Calculated properties

Calculations on a Zn atom (bonded to 4 O; 3.84 Å from the defect) at an O vacancy holding one H (charge -1; as H on metal; the missing O was bonded to 1 Ga and 3 Zn; nearest metals Zn at 1.8 Å, Zn at 1.9 Å, Zn at 1.9 Å, Ga at 2.3 Å and Zn at 3.2 Å) in amorphous Ga-Zn-O with Ga:Zn = 1:2 with r²SCAN (remark: not checked against measurements; a learned potential made the glass; metals trap two of the electrons, and in HSE06 such forms are almost never as stable as charge +1; without the cell's charged background, about 0.2 eV higher per unit of positive charge; with the core hole its sign may differ) yield an initial-state contribution to the Zn 1s binding energy shift from the average over Zn atoms in the defect-free film of -0.13 eV and a Zn 1s binding energy shift without final-state effects, relative to the same atom in the absence of the defect of -0.01 eV.

With r²SCAN, we obtain for a freestanding 2.34-nm-thick (001)-oriented thin film of tantalum arsenide (I4_1md, #109) (non-symmetric slab, 16 layers of atoms with tantalum topmost, at 300 K, current parallel to the less resistive <100> axis in the film plane) (remark: not checked against measurements; a lower magnetic state may have been missed; the relaxation wasn't fully converged; magnetic here, unlike the bulk, perhaps spuriously) a ballistic conductance normalised to width of 6.18 G₀/nm, an area-normalized ballistic conductance of 0.204 ×10¹⁵ S/m², a ballistic conductance per unit area relative to bulk of 5.01, a conductivity relative to bulk at the same constant relaxation time of 3.82 and a majority-spin fraction of the ballistic conductance of 47 %.

With HSE06 on r²SCAN geometries, we obtain for a Zn atom (bonded to 4 O; 3.42 Å from the defect) at interstitial H (charge -1; as H on metal; nearest metals Ga at 1.5 Å, Zn at 2.8 Å, Zn at 2.9 Å, Ga at 3.1 Å and Ga at 3.2 Å) in amorphous Ga-Zn-O with Ga:Zn = 1:1 (remark: such values missed their lab check; a learned potential made the glass; usually not the lowest form at this charge; the sign means little, as η is near 1) a ⁶⁷Zn quadrupolar coupling constant C_Q of -14.3 MHz.

With r²SCAN+rVV10, we obtain for an N atom (in C12H30MoN4; bonded to 2 C and Mo, and to W of the surface) of reacted Mo(NtBu)2(NMe2)2 (split into C10H24MoN3 (on W) and C2H6N (on W)) on bare W(110) slab (areal coverage of 0.67 per square nanometer) (remark: other products may be lower) a d(N–C) of 1.46 Å, a d(N–Mo) of 2.59 Å, an adsorbate–surface N–W bond length of 2.13 Å and a vertical distance above the highest heavy atom of the adsorbate-free surface of 2.3 Å.

With optB88-vdW//rev-vdW-DF2, we obtain for the reaction cyclo[C(CH3)CH2CH2CHCH]* → MeCpH* + H* on Si-terminated HfSi(210) (axes b < c < a) (MeCpH: 1-methylcyclopentadiene) (remark: not checked against measurements) a ΔE_rxn (species adsorbed separately) of 0.07 eV.

With r²SCAN+rVV10//rev-vdW-DF2, we obtain for SiH3CH3(ads) → SiH2CH3(ads) + H(ads) on NbSi2(10-12) (Si termination, Nb precoverage 16.9 nm⁻²) (in-plane cell area 1.53 nm²) (remark: the same calculation in rev-vdW-DF2 missed its lab check on clean surfaces' barriers; the surface itself rearranges; the layer rearranges into a lower form than its reference; an adsorbed state may be short-lived; the layer is metastable; no saddle, as the path falls straight to the products) a maximum energy along the proposed path relative to the separately adsorbed products of 1.08 eV.

With RPBE//r²SCAN+rVV10, we obtain for the removal of one surface atom as CuCl(g) on initially clean Cu2O(111) with 0.8 nm⁻² of O replaced, each by 2 Cl (surface area of 1.24 nm² per cell) (remark: not checked against measurements; a rebuilt layer, which a real surface needn't reach; an upper bound; its electronic state is in doubt) an energy cost of removal at the easiest site found, with any ligands abstracted from the surface of 2.07 eV.

Calculations on a Si dangling bond (backed by two Si and one O) with added Cl near the interface of HfSiO4 on Si(001) (0.6 Å into the Si from interface 2, the lower (001) face of Si against HfSiO4) with HISS (remark: one site in one model; shallow levels aren't counted; a lower structure may be missing) yield a charge state stable for all Fermi levels in the Si band gap of 0.00 e.

Calculations on wurtzite AlN with Mg on 8.33% of the cation sites and Hf on 8.33% of the cation sites ((0001) film at +1% biaxial strain, one quasi-random Al40Mg4Hf4N48 cell, uniform polarization reversal through the layered hexagonal structure) with LDA (remark: the same calculation in r2SCAN+rVV10 missed its lab check; real films switch at far lower fields) yield a forward intrinsic coercive field (maximum-slope estimate from the switching path) of 22.8 MV/cm and a backward intrinsic coercive field (maximum-slope estimate from the switching path) of 22.3 MV/cm.

Calculations on the etch step (*Si)3Si• + IF5(g) → (*Si)3SiF + IF4(g) (the dangling bond taking F from IF5) on Si(111), with one H on each top Si atom (1.15 nm² cell) with HSE06-D3(BJ)//r²SCAN+rVV10 (remark: its k-points omit Γ, so the gap may be too wide) yield a lowest unoccupied orbital energy ε_LUMO of the slab relative to E_vac (post-step, any volatile product removed) of -3.66 eV.

With PW6B95-D3(BJ)//ωB97X-D3(BJ), we obtain for the bimolecular gas-phase exchange W(CH3)6 + AlH3 → WH(CH3)5 + AlH2(CH3) (remark: not checked against measurements) a ΔH_rxn at 298 K of -47.5 kJ/mol.

With optB88-vdW//rev-vdW-DF2, we obtain for CH2OH adsorbed on Ru(0001) precovered with 2.9 CH2CHCH2 per nm² (1.02 nm² cell) (remark: the same calculation in rev-vdW-DF2 missed its lab check on clean surfaces) a ΔEf (vs. CH4(g), H2O(g), H2(g)) of 0.98 eV and a ΔΔE_ads vs. clean surface (positive = weaker binding) of 0.16 eV.

With r²SCAN, we obtain for Se-substituted 3C-SiC (F-43m) at a doping level of 3.0×10²¹ atoms/cm³ (6.25% of C lattice positions) (periodic neutral impurities, r2SCAN lattice of the undoped host, spin-orbit coupling neglected) (remark: not checked against measurements) a Fermi level referenced to the CBM in the charged, jellium-compensated undoped cell with as many conduction electrons of 1.413 eV.

With r²SCAN+rVV10, we obtain for Ga/V-codoped Hf0.5Zr0.5O2 in the antipolar Pbca phase, 9.38 cation% Ga and 9.38 cation% V (no applied stress, one SQS realization with cell contents Hf13Zr13Ga3V3O64) a mean net Bader charge of Ga of 2.02 e, a mean net Bader charge of Hf of 2.73 e, a mean net Bader charge of Zr of 2.69 e, a mean net Bader charge of V of 2.33 e and a mean net Bader charge of O of -1.30 e.

Calculations on Si–O bond cleavage in Si(OH)F2-OSi(OH)3 (SiO2 cluster model) by OH⁻ and N(CH3)4⁺ in aqueous solution (associative reaction path, 1 M etchant as a preformed complex, 3 added explicit waters) with LC-ωPBE-D3(BJ)/SMD//B3LYP-D4 (remark: this method missed its lab check; the change with temperature is unreliable) yield a log10 of the reaction rate per bond in 1/s from the Eyring equation at 80 °C with the preassociated etchant complex at 1 M of 1.6.

Calculations on the recoil ejection of GeH from the surface of Ge(100)-(2×1) with one SH–H pair on every dimer, SH all on the same side of the row (T = 0 K, supercell area 1.28 nm², outward normal recoil of the whole GeH species, with its Ge atom 2.34 Å deeper than the topmost atom and 3 Ge–Ge bonds to the surface) with PBEsol on r²SCAN geometries (remark: the same calculation in r2SCAN missed its lab check on differences between elements' cohesive energies) yield a rigid separation energy of neutral GeH from the surface (no atoms relaxed) of 5.55 eV.

With HSE, we obtain for a complex of a chlorine-for-carbon substitution and silicon on the carbon site in 4H-silicon carbide (P6_3mc, #186) (4H polytype, charge +2, spin 1/2, on the hexagonal site of C and the quasi-cubic site of C, about Cs symmetry, nucleus: Cl with 4 Si at 2.23 to 2.54 Å, part of the defect, 2.54 Å from the atom with the most spin) a quadrupolar coupling constant CQ of chlorine-35 of 9.93 MHz, a nuclear quadrupole coupling asymmetry η of 0.34, a Voronoi atomic spin population ρ of 0.020 electrons, a PAW-sphere s spin population of the atom of 0.007 electrons, a Np↑ − Np↓ in the atom's PAW sphere of 0.004 electrons and a d-orbital spin population in the atom's PAW sphere of 0.002 electrons.

Calculations on the reaction GaCH3(g) + H* → GaH(CH3)* (insertion in a surface bond) at a surface N atom on hydrogen-terminated AlN(000-1) surface (H coverage of 3/4 monolayer, surface supercell of 1.00 nm²) with transition-state theory on r²SCAN+rVV10 (remark: not checked against measurements) yield a log10(rate/s⁻¹) per free site from the gas at 1 Torr, 1100 °C of 3.4, a log10(rate/s⁻¹) per free site from the gas at 1 Torr, 1350 °C of 3.3, a log10(rate/s⁻¹) per free site from the gas at 1 Torr, 1600 °C of 3.3, a log10 k (s⁻¹) for barrier crossing from the adsorbed state, 1100 °C of 9.6, a log10 k (s⁻¹) for barrier crossing from the adsorbed state, 1350 °C of 10.2 and a log10 k (s⁻¹) for barrier crossing from the adsorbed state, 1600 °C of 10.6.

Calculations on one C atom on free-standing graphene with a six-atom hole (one ring) whose 6 rim atoms each carry one H with rev-vdW-DF2 on r²SCAN+rVV10 geometries (remark: r2SCAN+rVV10 missed the one such barrier measured; a lower site may be missing; only between two bound sites, not for getting free; leaving the opening costs more; changing places with one of the sheet's atoms may be far easier; partly strain, at r2SCAN+rVV10's lattice constant) yield a through-sheet diffusion barrier measured from the landing position of 1.85 eV.

Calculations on the reaction H* → H(g) (desorption of a radical) at a surface In atom on hydrogen-terminated InN(0001) surface (H coverage of 3/4 monolayer, surface supercell of 1.30 nm²) with RPBE//r²SCAN+rVV10 (remark: not checked against measurements) yield a reaction energy for desorption of 2.33 eV.

With optB88-vdW//rev-vdW-DF2, we obtain for the reaction Ni(CH2CHCH2)2* → Ni(CH2CHCH2)(CH2CHCH)* + H* on Si-terminated NiSi2(111) precovered with 7.8 Cl per nm² (1.15 nm² cell) (remark: the same calculation in rev-vdW-DF2 missed its lab check on clean surfaces' barriers; it may split as it lands; the surface itself rearranges; the layer rearranges into a higher form than its reference, and a lower one may exist) an activation barrier relative to the adsorbed reactant of 2.19 eV.

With RPBE//rev-vdW-DF2, we obtain for the reaction Rh(hfac)(CO)2* → Rh(CF3C(O)CC(CF3)O)(CO)2* + H* on Rh(111) precovered with 5.7 CO per nm² (1.57 nm² cell, hfac: hexafluoroacetylacetonate) (remark: the barrier may be too high, as the path starts above the reactants' lowest state) an apparent activation energy relative to the gas-phase reactant of 2.60 eV and a ΔEa,app (covered − clean), with gas-phase reference states of 1.72 eV.

Calculations on the perovskite polymorph of PbTiO3 ((111) film, ε_biax = 0%, Cm, pseudocubic axes ordered a ≤ b ≤ c, single domain, T = 0 K, constant strain) with GGA-PBEsol (remark: the same calculation in r2SCAN+rVV10 missed its lab check; the cell is polar, so this may be a frozen ferroelectric's response; r2SCAN+rVV10 missed a lab check of how strain shifts anatase's soft mode) yield a field-induced polarization perpendicular to the film at 1 MV/cm, for the softer field polarity of 22.96 μC/cm2 and an electrostatic energy density stored at 1 MV/cm in the dielectrically softer direction along the film normal of 11.50 J/cm³.

Calculations on a rhenium-for-gallium substitution in alpha-gallium(III) nitride (charge +3, spin 1/2, about Cs symmetry, nucleus: Ga with 4 N at 1.91 to 2.05 Å, 3.28 Å from the atom with the most spin, mean of 4 alike) with DD-PBE0 on HSE06 geometries yield a CQ(⁶⁹Ga) of 39.4 MHz and a Voronoi atomic spin population ρ of 0.012 electrons.